First-principles data

- monoclinic NbTaBaO6 (space group No. 8): evGW0@r²SCAN theoretical energy band gap 5.99 eV
- Ruddlesden-Popper ZrBa2O4, -1% uniaxial strain along [100]: LMBJ theoretical energy band gap 4.11 eV
- rhombohedral CaCN2 (space group No. 166): PBE0@PBE theoretical energy band gap 5.57 eV
- monoclinic PbLaO2Cl (space group No. 11): HSE theoretical energy band gap 4.24 eV
- Ga3AlAs2N2 (space group Cmm2): HISS theoretical energy band gap 0.00 eV
- trigonal Al3N2P (space group No. 156), +3% shear strain between [0001] and [11-20]: HISS (remark: doubtful) theoretical energy band gap 0.39 eV
- Mg4S2SeTe (space group Cm): HSE theoretical energy band gap 2.84 eV
- monoclinic TiW2Ta2 (space group No. 12): HSE theoretical energy band gap 0.00 eV